r2SCAN+rVV10 gives the removal of one surface atom as SiBr4(g) on initially bare Si(100), with buckled dimers (p(2×2)), after adsorbing 5.1 HBr per nm² (1.18 nm² cell) (remark: not checked against measurements; a rebuilt layer, which a real surface needn't reach; an upper bound) a lowest removal energy found among the sites, with any ligands supplied by the surface of 4.46 eV.
rev-vdW-DF2//r2SCAN+rVV10 gives the removal of one surface atom as SiF4(g) on F-bearing a-SiO₂ + 1.4 HF(ads)/nm² in a rearranged geometry (1.45 nm² cell) (remark: not checked against measurements; a rebuilt layer, which a real surface needn't reach; an upper bound; one patch of a glass that a learned potential made) a lowest removal energy found among the sites, with any ligands supplied by the surface of 1.99 eV.
rev-vdW-DF2//r2SCAN+rVV10 predicts that the removal of one surface atom as SiH4(g) on 4H-SiC(0001), with one H on each top Si atom, after adsorbing 2.0 H per nm² (0.98 nm² cell) (remark: not checked against measurements; a rebuilt layer, which a real surface needn't reach; an upper bound; on the hexagonally stacked one of this polytype's two terraces) has a lowest removal energy found among the sites, with any ligands supplied by the surface of 5.62 eV.
RPBE//r2SCAN+rVV10 predicts that the removal of one surface atom as H2O(g) on hydroxylated wurtzite ZnO(0001) with 5.6 bridging OH per nm², after adsorbing 7.4 HCl per nm² (1.08 nm² cell) (remark: not checked against measurements; a rebuilt layer, which a real surface needn't reach; an upper bound; the polar slab has an unscreened field) has a lowest removal energy found among the sites, with any ligands supplied by the surface of 0.37 eV.
rev-vdW-DF2//r2SCAN+rVV10 predicts that the removal of one surface atom as Ni(g) on H adsorbed on clean Ni(100), coverage 12.5 nm⁻² (0.96 nm² cell) (remark: not checked against measurements; an upper bound; its electronic state is in doubt) has a lowest removal energy found among the sites, with any ligands supplied by the surface of 5.50 eV.
r2SCAN+rVV10 predicts that the removal of one surface atom as RuF5(g) on bare RuAl(110) following fluorine adsorption, 23.9 × 10¹⁴ cm⁻² F added (1.00 nm² cell) (remark: not checked against measurements; a rebuilt layer, which a real surface needn't reach; an upper bound; r2SCAN+rVV10's magnetism here may be an artefact) has a lowest removal energy found among the sites, with any ligands supplied by the surface of 12.35 eV.
HSE06//r2SCAN+rVV10 gives the removal of one surface atom as PCl3(g) on bare InP(110) following chlorine adsorption, 8.2 × 10¹⁴ cm⁻² Cl added (1.47 nm² cell) (remark: not checked against measurements; a rebuilt layer, which a real surface needn't reach; an upper bound) a lowest removal energy found among the sites, with any ligands supplied by the surface of 1.62 eV.
r2SCAN+rVV10 predicts that the removal of one surface atom as ZnCl2(g) on OH-terminated a-InGaZnO₄ (rearranged) after substitution of Cl for 3.4 OH per nm² (1.16 nm² cell) (remark: not checked against measurements; a rebuilt layer, which a real surface needn't reach; an upper bound; one patch of a glass that a learned potential made) has a lowest removal energy found among the sites, with any ligands supplied by the surface of 4.11 eV.
HSE06//r2SCAN+rVV10 gives the removal of one surface atom as H2O(g) on rearranged form of bare β-Ga2O3(010), after adsorbing 14.6 H per nm² (1.37 nm² cell) (remark: not checked against measurements; a rebuilt layer, which a real surface needn't reach; an upper bound) a lowest removal energy found among the sites, with any ligands supplied by the surface of 0.42 eV.
rev-vdW-DF2//r2SCAN+rVV10 predicts that the removal of one surface atom as Mo(g) on initially bare Mo(110), after adsorbing 7.2 Br per nm² (0.84 nm² cell) (remark: not checked against measurements; an upper bound) has a lowest removal energy found among the sites, with any ligands supplied by the surface of 7.72 eV.
RPBE//r2SCAN+rVV10 gives the removal of one surface atom as SiO(g) on Cl/Si₀.₅Ge₀.₅(100)-(2×1) (one Cl per dimer atom) + 13.1 O(ads) per nm² (1.23 nm² cell) (remark: not checked against measurements; a rebuilt layer, which a real surface needn't reach; an upper bound; one random arrangement of the alloy) a lowest removal energy found among the sites, with any ligands supplied by the surface of 4.35 eV.
HSE06//r2SCAN+rVV10 predicts that the removal of one surface atom as ZrF4(g) on hydroxylated m-ZrO₂(1̄11) (4.5 bridging OH/nm²) after adsorption of 3.0 HF/nm² (1.33 nm² cell) (remark: not checked against measurements; a rebuilt layer, which a real surface needn't reach; an upper bound) has a lowest removal energy found among the sites, with any ligands supplied by the surface of 6.44 eV.
rev-vdW-DF2//r2SCAN+rVV10 gives the removal of one surface atom as H2S(g) on monolayer MoS2, after adsorbing 2.9 H per nm² (1.40 nm² cell) (remark: not checked against measurements; an upper bound) a lowest removal energy found among the sites, with any ligands supplied by the surface of -2.01 eV.
RPBE//r2SCAN+rVV10 gives the removal of one surface atom as Cu(g) on I adsorbed on clean Cu(110), coverage 8.4 nm⁻² (0.72 nm² cell) (remark: not checked against measurements; a rebuilt layer, which a real surface needn't reach; an upper bound) a lowest removal energy found among the sites, with any ligands supplied by the surface of 3.09 eV.
r2SCAN+rVV10 predicts that the removal of one surface atom as H2O(g) on F-bearing a-Al₂O₃ + 5.4 HF(ads)/nm² in a rearranged geometry (1.11 nm² cell) (remark: not checked against measurements; a rebuilt layer, which a real surface needn't reach; an upper bound; one patch of a glass that a learned potential made) has a lowest removal energy found among the sites, with any ligands supplied by the surface of 1.04 eV.
HSE06//r2SCAN+rVV10 gives the removal of one surface atom as AlCl3(g) on AlN(0001), with NH2 on three in four of the top Al atoms and NH3 on the rest, after replacing 6.0 NH2 per nm² by Cl (1.00 nm² cell) (remark: not checked against measurements; a rebuilt layer, which a real surface needn't reach; an upper bound; the polar slab has an unscreened field) a lowest removal energy found among the sites, with any ligands supplied by the surface of 4.44 eV.
r2SCAN+rVV10 gives the removal of one surface atom as AlF(g) on F adsorbed on clean Al(100), coverage 18.9 nm⁻² (1.27 nm² cell) (remark: not checked against measurements; a rebuilt layer, which a real surface needn't reach; an upper bound) a lowest removal energy found among the sites, with any ligands supplied by the surface of 2.38 eV.
r2SCAN+rVV10 gives the removal of one surface atom as NO(g) on formerly bare TiN(100) after exchanging 2.8 N per nm² for O at 2 O per N (0.71 nm² cell) (remark: not checked against measurements; a rebuilt layer, which a real surface needn't reach; an upper bound) a lowest removal energy found among the sites, with any ligands supplied by the surface of 8.22 eV.
RPBE//r2SCAN+rVV10 gives the removal of one surface atom as RuCl4(g) on formerly bare RuO₂(110) after exchanging 3.4 O per nm² for Cl at 2 Cl per O (1.18 nm² cell) (remark: not checked against measurements; an upper bound; its electronic state is in doubt; r2SCAN+rVV10's magnetism here may be an artefact) a lowest removal energy found among the sites, with any ligands supplied by the surface of 2.90 eV.
HSE06//r2SCAN+rVV10 predicts that the removal of one surface atom as CF4(g) on F-covered diamond(100) at 23.7 F atoms/nm², starting from the clean (2×1) symmetric-dimer surface (1.01 nm² cell) (remark: not checked against measurements; a rebuilt layer, which a real surface needn't reach; an upper bound; r2SCAN+rVV10's magnetism here may be an artefact) has a lowest removal energy found among the sites, with any ligands supplied by the surface of 1.86 eV.
r2SCAN+rVV10 gives the removal of one surface atom as NiBr2(g) on bromine-modified NiSi(010) (initially bare, 7.1 adsorbed Br/nm², Pnma indexing with b as the smallest lattice constant) (1.13 nm² cell) (remark: not checked against measurements; a rebuilt layer, which a real surface needn't reach; an upper bound; the starting surface has a lower form) a lowest removal energy found among the sites, with any ligands supplied by the surface of 4.19 eV.
HSE06//r2SCAN+rVV10 predicts that the removal of one surface atom as TiCl4(g) on anatase-phase TiO₂(101) slab, bare at the start, after O → 2 Cl replacement at 3.4 O sites per nm² (1.16 nm² cell) (remark: not checked against measurements; an upper bound) has a lowest removal energy found among the sites, with any ligands supplied by the surface of 1.64 eV.
HSE06//r2SCAN+rVV10 gives the removal of one surface atom as H2O(g) on initially bare bixbyite Y2O3(111), after adsorbing 3.1 HCl per nm² (1.94 nm² cell) (remark: not checked against measurements; a rebuilt layer, which a real surface needn't reach; an upper bound) a lowest removal energy found among the sites, with any ligands supplied by the surface of 1.67 eV.
rev-vdW-DF2//r2SCAN+rVV10 predicts that the removal of one surface atom as MgBr2(g) on formerly bare MgO(100) after exchanging 5.7 O per nm² for Br at 2 Br per O (1.41 nm² cell) (remark: not checked against measurements; a rebuilt layer, which a real surface needn't reach; an upper bound) has a lowest removal energy found among the sites, with any ligands supplied by the surface of 2.21 eV.